scandium(III) telluride (Fddd), (100) face, d_slab = 6.1 Å by GGA-PBEsol => ionization potential 4.72 eV
ZrPtSe2Te2 (P-3m1), neutral H interstitial, 24-atom cell, from the pure elements by r2SCAN+D3(BJ) => defect formation enthalpy ΔHf 0.90 eV
cubic spinel zinc gallate, Rh-on-Zn substitution (Rh_Zn), on 1 of 4 sublattice sites by TASK => net spin magnetisation per cell 3.001 μ_B, largest local spin magnetic moment μ_spin 2.272 μ_B
zinc-blende gallium(III) phosphide, Bi-on-P substitution (Bi_P), on 1 of 16 sublattice sites by GGA-PBEsol => calculated largest eigenvalue gap in the neighborhood of the Fermi level 1.059 eV, calculated HOMO-LUMO energy gap ΔEHL 1.059 eV [lab value: undoped GaP (zincblende, F-43m): band gap = 2.25 eV (indirect)]
V8AlGa3 (Immm) by PET-MAD-S 1.6 (machine-learned potential) => isotropic shear modulus μ (Hill approximation) 61.35 GPa, Young's modulus E in the Hill approximation 162.2 GPa, highest Γ-point phonon frequency of the simulation cell 346.3 cm⁻¹, ΔH_mix relative to V2Ga (I4/mmm) and V2Al (I4/mmm) -0.945 meV per atom, ν_VRH 0.322, longitudinal sound velocity vl (polycrystalline) 6.023 km s⁻¹
Ca1 Sc1 Se2 (R-3m), (10-10) face, d_slab = 3.4 Å by r²SCAN => density of states within about 0.2 eV of the Fermi energy 0.764 states/eV per atom
Ca3HfPd4 (P4/mmm), Zr substituting for Hf, 1 in 4 by BEEF-vdW => ΔE_sub 0.01 eV
K4NaAt5 (R-3m), (11-20) surface, 5.0 Å film by HSE => calculated direct gap Eg,dir 3.919 eV